Computed values

| crystal | space group | case | theory | remark | result | lab value |
|---|---|---|---|---|---|---|
| tetragonal CoNi3 | #123 | - | PET-OMat-S (machine-learned potential) | - | formation energy from the elements 0.10 eV/atom | - |
| monoclinic TaNbV2O10 | #6 | (100) in-plane biaxial strain of -1.2% | r²SCAN | - | lattice strain perpendicular to the (100) planes 1.262 % | - |
| monoclinic Li3Co2NiO6 | #12 | (001) in-plane biaxial strain of -0.8% | PBEsol | - | V/N 8.0 Å³/atom | - |
| InGaAsSb | Pmm2 | - | PBE | - | cell parameter a 4.360 Å; lattice parameter b 4.396 Å; lattice parameter c 6.227 Å; crystallographic density Dx 5.304 g/cm^3; average distance from each atom to its closest neighbor 2.626 Å; shortest Ga–neighbor distance in the first coordination shell 2.569 Å | - |
| Sb4Se3Te3 | - | 2D slab, in-plane εxx = εyy = -1.5% | HSE06@PBE | - | computed lowest direct band-gap energy E_dir 0.872 eV | - |
| tetragonal Li6ZnO4 | #137 | (001) in-plane biaxial strain of +1% | LDA (VWN) | - | computed lowest direct band-gap energy E_dir 3.457 eV | - |
| monoclinic Ba4FeNiO8 | #7 | (001) in-plane biaxial strain of +1.5% | PBE | - | net spin moment 0.42 Bohr magnetons per atom | - |
| tetragonal Hf2AuCuSi4 | #115 | - | PET-MAD-S 1.6 (machine-learned potential) | - | elastic tensor component C44 91.02 GPa | - |
| MgCuSSe | Pmm2 | - | PBE | - | V/N 22.1 Å³/atom | - |
| rhombohedral MgZnSi2O6 | #146 | - | SevenNet-0 (machine-learned potential) | - | formation energy from the elements -2.45 eV/atom | - |
| HfZr2TiO8 | P2 | at 3 GPa | PBEsol | - | V/N 13.2 Å³/atom | - |
| diamond cubic metallic lead | - | - | r²SCAN | - | K0 30 GPa | Pb (fcc, Fm-3m): bulk modulus 46 GPa |
| cubic Al3GaAs4 | #215 | (111) in-plane biaxial strain of -0.75% | HSE06 | - | computed band gap Eg 1.86 eV | unstrained Ga0.25Al0.75As (alloy, F-43m): band gap 2.0 eV (300 K, indirect, Schottky barrier photoresponse) |
| tetragonal BaPd2Sb2 | #123 | (001) plane strained biaxially by +2%, remaining dimensions unchanged | LDA | - | D(E) averaged from about 0.2 eV below to about 0.2 eV above EF 0.384 states/eV per atom | - |
| tetragonal KRuSn2O6 | #123 | - | SCAN | - | net spin moment 0.50 Bohr magnetons per atom | - |
| hexagonal MgY6Ag | #187 | - | PBE | - | cell parameter a 6.975 Å; lattice parameter c 5.492 Å; crystallographic density Dx 4.776 g/cm^3; average distance from each atom to its closest neighbor 3.373 Å | - |
| L10 PdAu | #123 | - | WC | doubtful: it includes the strain energy of another functional's geometry | E − E(P4/nmm ordering) -31.75 meV atom⁻¹ | - |
| rhombohedral MgHgSeTe | #160 | -4.5% uniaxial strain parallel to [1-100] | HSE06@PBE | - | computed lowest direct band-gap energy E_dir 0.819 eV | - |
| tetragonal La2Ba2CuO6 | #139 | - | MACE-MPA-0 (machine-learned potential) | without LO-TO splitting | highest phonon wavenumber at q = 0 (without LO–TO splitting) 610 cm-1 | - |
| tetragonal YInN2 | #129 | (001) in-plane biaxial strain of +0.75% | PBE | doubtful | static dielectric constant 98.8 | - |
| AgCuAu2Sn2 | Immm | -2% biaxial strain in the (010) plane | PBE | - | cell parameter a 3.947 Å; lattice parameter b 4.390 Å; lattice parameter c 13.57 Å; crystallographic density Dx 11.34 g/cm^3; average distance from each atom to its closest neighbor 2.737 Å; shortest Sn–neighbor distance in the first coordination shell 2.752 Å | - |
| orthorhombic Sr2RuO2S2 | #44 | (001) in-plane biaxial strain of -1% | PBEsol | - | strain energy 2.770 meV atom⁻¹; direction-averaged in-plane stress σip (positive for tension) -2.404 GPa | - |
| TiTaSeTe3 | P3m1 | - | PBEsol | - | D(E) averaged from about 0.2 eV below to about 0.2 eV above EF 0.734 states/eV per atom | - |
| orthorhombic Mo2AlCu | #25 | external pressure of 8 GPa | PBEsol | - | V/N 13.7 Å³/atom | - |